r2SCAN run on orthorhombic Li2CdCl4 (No. 74) finished: field gradient Vzz (Cd) = -4.06 ×10²¹ V/m², field gradient's asymmetry (Cd) = 0.12
r2SCAN run on tetragonal Zr3Ga2 (No. 127) finished: field gradient Vzz (Ga) = -3.38 ×10²¹ V/m², field gradient's asymmetry (Ga) = 0.33, quadrupole coupling size (Ga) = 14.0 MHz, highest NQR line (Ga) = 7.12 MHz
r2SCAN+rVV10 run on AlCl3 (C2/m) finished: field gradient Vzz (Al) = 0.061 ×10²¹ V/m², field gradient's asymmetry (Al) = 0.02, quadrupole coupling size (Al) = 0.216 MHz, highest NQR line (Al) = 0.065 MHz
r2SCAN run on Y3Mg3Pd2Au (P-62m) finished: field gradient Vzz (Y) = 2.01 ×10²¹ V/m², field gradient's asymmetry (Y) = 0.53, field gradient Vzz (Mg) = 0.42 ×10²¹ V/m², field gradient's asymmetry (Mg) = 0.69, quadrupole coupling size (Mg) = 2.00 MHz, highest NQR line (Mg) = 0.557 MHz